SrSnS3 (Pnma), on the lattice of CaSnS3
functional: DFT (PBEsol)
remark: doubtful
static relative permittivity: 26.1

CaNa2SSiTe3 (Cm)
functional: DFT (r2SCAN)
static relative permittivity: 15.5

Cs2IN3 (P4/mbm)
functional: DFT (PBEsol)
static relative permittivity: 6.7

GaInP2 (Cmmm)
functional: DFT (PBEsol)
remark: doubtful
static relative permittivity: 12.5

LiO4RbW (I-4)
functional: DFT (PBEsol)
static relative permittivity: 5.7

Au4Cs3I2Rb3 (C2/m)
functional: DFT (PBEsol)
static relative permittivity: 6.7

Lu2O7Ti2 (C2/m)
functional: DFT (PBEsol)
static relative permittivity: 14.3

AlGa3TiO8 (Cm)
functional: DFT (PBEsol)
static relative permittivity: 33.2

BiCsF6K2 (R3), at 6 GPa
functional: DFT (PBEsol)
static relative permittivity: 5.9

ClFRb (I4/mmm)
functional: DFT (PBEsol)
static relative permittivity: 8.5

Ca4S5Sr (C2/m)
functional: DFT (PBEsol)
static relative permittivity: 11.8

LiS2Y (R-3m)
functional: DFT (r2SCAN)
static relative permittivity: 18.4

Ca5Se4Te (I4/m), -1% biaxial strain in the (001) plane
functional: DFT (r2SCAN)
static relative permittivity: 11.4

AgAlCl4 (I-4)
functional: DFT (PBEsol)
static relative permittivity: 4.9

Li2Ag2TiS4 (I-42m)
functional: DFT (r2SCAN)
static relative permittivity: 7.7

RbScSe2 (R-3m)
functional: DFT (r2SCAN)
static relative permittivity: 13.5